Simulation summary

| Crystal | System | Theory | Remark | Result |
|---|---|---|---|---|
| β-Ga2O3 | Be incorporated on the Ga sublattice, tetrahedral Ga position, defect charge +1, defect conc. 1E20/cm³, carrier–phonon scattering omitted | HSE06 (partly with r²SCAN force constants) + T-matrix and Boltzmann transport | the same calculation in r2SCAN missed its lab check on dopants that give free carriers | mean inverse phonon lifetime at 1.5 THz from the defect mass difference alone 0.27 ns⁻¹; mean inverse phonon lifetime at 2 THz from the defect mass difference alone 0.95 ns⁻¹; mean inverse phonon lifetime at 3 THz from the defect mass difference alone 3.7 ns⁻¹; mean inverse phonon lifetime at 4 THz from the defect mass difference alone 15 ns⁻¹; mean inverse phonon lifetime at 6 THz from the defect mass difference alone 50 ns⁻¹ |
| β-Si3N4(0001) with 6.0 NH2 and 6.0 NH per nm² | etch step (*N)2(*NH)Si(OH) + H2O(g) + NH3(g) → (*N)2Si(OH)2···*NH2 + NH3(g) (H2O adding across the Si-N back bond (to *NH), with NH3 as the proton's relay), 1.50 nm² cell | rev-vdW-DF2//r²SCAN+rVV10 | r2SCAN+rVV10 missed its lab check on barriers; a higher saddle may lie on the way; a lower path may exist; the saddle covers only a later part of the step; the saddle covers only part of the step | reverse activation energy relative to the adsorbed products 0.95 eV |
| gaseous Sb(SiMe3)Cl2 | name: dichloro(trimethylsilyl)antimony | ωB97X-D3(BJ) | - | r(Sb-Si) 2.559 Å; central atom–ligand distance d(Sb–Cl) 2.352 Å; Cl–Sb–Cl angle 99 degrees; Cl-Sb-Si bond angle (min.) 91 degrees; largest ∠Cl–Sb–Si 92 degrees |
| gas-phase reaction MoOCl4 + CH3SH → MoO(CH3S)Cl3 + HCl | - | transition-state theory with Eckart tunneling on r²SCAN-D4//ωB97X-D3(BJ) | the same calculation in ωB97M-V missed its lab check on rates | common logarithm of the high-pressure limiting rate coefficient in cm³ molecule⁻¹ s⁻¹ at 100 °C -15.2; common logarithm of the high-pressure limiting rate coefficient in cm³ molecule⁻¹ s⁻¹ at 200 °C -15.0; common logarithm of the high-pressure limiting rate coefficient in cm³ molecule⁻¹ s⁻¹ at 300 °C -14.9; common logarithm of the high-pressure limiting rate coefficient in cm³ molecule⁻¹ s⁻¹ at 400 °C -14.7 |